DFT results

Q: What does r2SCAN + transition-state theory with r2SCAN vibrations give for Ni5Al3 (Cmmm) (0.2 at.% excess Ni, with the a axis shorter than b) (remark: this method missed its lab check on diffusion in compounds; a lower path may exist)?
A: The Arrhenius activation energy at 300 °C of the net-transport (not tracer) diffusivity of Ni (along a) is 2.67 eV, the log10 of the net-transport (not tracer) diffusivity of Ni in cm²/s at 100 °C (along a) is -37.0, the log10 of the net-transport (not tracer) diffusivity of Ni in cm²/s at 300 °C (along a) is -24.4, the log10 of the net-transport (not tracer) diffusivity of Ni in cm²/s at 400 °C (along a) is -20.9, the prefactor of the net-transport (not tracer) diffusivity of Ni (along a) is 0.1 cm²/s and the activation volume of the net-transport (not tracer) diffusivity of Ni (along a) is 0.78 atomic volumes.